{"compound": "second intermediate in the aqueous cleavage of the Si-Si bond of SiH(OSiH3)(SiH3)-SiH3 (a cluster model of silicon's native oxide) by HF2⁻", "system": "3 further explicit waters, etchant at 1 mol/L, associative path; at this point: with the bond broken and a new group on the center", "method": "ωB97M-V/SMD//B3LYP-D4", "intrinsic atomic orbital charge on the central Si [e]": 1.27, "intrinsic atomic orbital charge on the leaving Si [e]": -0.27, "Si-F Wiberg bond order (new bond)": 0.59}
{"compound": "second intermediate in the aqueous cleavage of the Si-Si bond of Si(OSiH3)(SiH3)(OH)-SiH3 (a cluster model of silicon with oxygen) by water", "system": "3 further explicit waters, in pure water, associative path; at this point: with the bond broken and a new group on the center", "method": "ωB97M-V/SMD//B3LYP-D4", "intrinsic atomic orbital charge on the central Si [e]": 1.52, "intrinsic atomic orbital charge on the leaving Si [e]": -0.22}
{"compound": "intermediate in the aqueous cleavage of the Si-Si bond of Si(SiH3)(SnH3)(OH)-SiH3 (a cluster model of SiGeSn) by water", "system": "3 further explicit waters, in pure water, direct path with no adduct; at this point: with the bond broken and a new group on the center", "method": "ωB97M-V/SMD//B3LYP-D4", "intrinsic atomic orbital charge on the central Si [e]": 0.95, "intrinsic atomic orbital charge on the leaving Si [e]": -0.23}
{"compound": "third transition state in the aqueous cleavage of the Si-H bond of Si(OH)3-H by F⁻", "system": "3 further explicit waters, etchant at 1 mol/L, associative path; at this point: H transfer", "method": "ωB97M-V/SMD//B3LYP-D4", "intrinsic atomic orbital charge on the central Si [e]": 1.96, "intrinsic atomic orbital charge on the leaving H [e]": -0.45}
{"compound": "second transition state in the aqueous cleavage of the Si-Si bond of SiF-Si across the dimer of a nine-atom cage cut from Si(100) and capped with H (a cluster model of silicon) by water", "system": "3 further explicit waters, in pure water, direct path with no adduct; at this point: 2 H transfers", "method": "ωB97M-V/SMD//B3LYP-D4", "intrinsic atomic orbital charge on the central Si [e]": 1.13, "intrinsic atomic orbital charge on the leaving Si [e]": -0.23}
{"compound": "third transition state in the aqueous cleavage of the Si-Si bond of Si(SiH3)2(OH)-SiH3 (a cluster model of silicon) by F⁻", "system": "6 further explicit waters, etchant at 1 mol/L, associative path; at this point: H transfer", "method": "ωB97M-V/SMD//B3LYP-D4", "intrinsic atomic orbital charge on the central Si [e]": 1.10, "intrinsic atomic orbital charge on the leaving Si [e]": -0.09}
{"compound": "the fourth transition state in the aqueous cleavage of the Si-Si bond of Si(OH)3-SiH3 (a cluster model of silicon) by water", "system": "2 further explicit waters, in pure water, associative path; at this point: H transfer", "method": "ωB97M-V/SMD//B3LYP-D4", "intrinsic atomic orbital charge on the central Si [e]": 1.95, "intrinsic atomic orbital charge on the leaving Si [e]": -0.07}
{"compound": "fourth intermediate in the aqueous cleavage of the Si-Sn bond of SiF3-SnH3 (a cluster model of SiGeSn) by OH⁻", "system": "3 further explicit waters, etchant at 1 mol/L, associative path; at this point: with the bond broken and a new group on the center", "method": "ωB97M-V/SMD//B3LYP-D4", "intrinsic atomic orbital charge on the central Si [e]": 2.00, "intrinsic atomic orbital charge on the leaving Sn [e]": -0.11}
{"compound": "third transition state in the aqueous cleavage of the Si-Ge bond of SiH(GeH3)(OH)-GeH3 (a cluster model of SiGe) by F⁻", "system": "3 further explicit waters, etchant at 1 mol/L, associative path; at this point: H transfer", "method": "ωB97M-V/SMD//B3LYP-D4", "intrinsic atomic orbital charge on the central Si [e]": 1.29, "intrinsic atomic orbital charge on the leaving Ge [e]": -0.14}
{"compound": "the third intermediate in the aqueous cleavage of the Si-Ge bond of SiH2(GeH3)-GeH3 (a cluster model of SiGe) by F⁻", "system": "3 further explicit waters, etchant at 1 mol/L, associative path; at this point: with the bond broken and a new group on the center", "method": "ωB97M-V/SMD//B3LYP-D4", "intrinsic atomic orbital charge on the central Si [e]": 0.94, "intrinsic atomic orbital charge on the leaving Ge [e]": -0.40}
{"compound": "the first transition state in the aqueous cleavage of the Si-Si bond of SiH(SiH3)2-SiH3 (a cluster model of silicon) by F⁻", "system": "3 further explicit waters, etchant at 1 mol/L, direct path with no adduct; at this point: Si-F forms, Si-O forms and Si-Si breaks", "method": "ωB97M-V/SMD//B3LYP-D4", "intrinsic atomic orbital charge on the central Si [e]": 0.70, "intrinsic atomic orbital charge on the leaving Si [e]": -0.27}
{"compound": "third transition state in the aqueous cleavage of the Si-Si bond of SiH2(SiH3)-SiH3 (a cluster model of silicon) by HO2⁻ (keeping its O-O bond)", "system": "3 further explicit waters, etchant at 1 mol/L, associative path; at this point: H transfer", "method": "ωB97M-V/SMD//B3LYP-D4", "intrinsic atomic orbital charge on the central Si [e]": 0.84, "intrinsic atomic orbital charge on the leaving Si [e]": -0.09}
{"compound": "the second intermediate in the aqueous cleavage of the Si-Si bond of Si(OH)-Si at a corner of a ten-atom cage cut from silicon and capped with H, as on a (111) face (a cluster model of silicon) by water", "system": "3 further explicit waters, in pure water, associative path; at this point: with the bond broken and a new group on the center", "method": "ωB97M-V/SMD//B3LYP-D4", "intrinsic atomic orbital charge on the central Si [e]": 1.10, "intrinsic atomic orbital charge on the leaving Si [e]": -0.28}
{"compound": "third transition state in the aqueous cleavage of the Si-Si bond of SiH(OH)-Si on an edge of a ten-atom cage cut from silicon and capped with H, as on a (100) face (a cluster model of silicon) by HF2⁻", "system": "3 further explicit waters, etchant at 1 mol/L, associative path; at this point: H transfer", "method": "ωB97M-V/SMD//B3LYP-D4", "intrinsic atomic orbital charge on the central Si [e]": 1.29, "intrinsic atomic orbital charge on the leaving Si [e]": -0.21}
{"compound": "third transition state in the aqueous cleavage of the Si-Si bond of Si(OH)-Si under the dimer of a nine-atom cage cut from Si(100) and capped with H (a cluster model of silicon) by F⁻", "system": "3 further explicit waters, etchant at 1 mol/L, associative path; at this point: H transfer", "method": "ωB97M-V/SMD//B3LYP-D4", "intrinsic atomic orbital charge on the central Si [e]": 1.16, "intrinsic atomic orbital charge on the leaving Si [e]": -0.14}
{"compound": "third transition state in the aqueous cleavage of the Si-Si bond of Si(OH)3-SiH2OH (a cluster model of silicon) by F⁻", "system": "3 further explicit waters, etchant at 1 mol/L, associative path; at this point: H transfer", "method": "ωB97M-V/SMD//B3LYP-D4", "intrinsic atomic orbital charge on the central Si [e]": 1.96, "intrinsic atomic orbital charge on the leaving Si [e]": 0.39}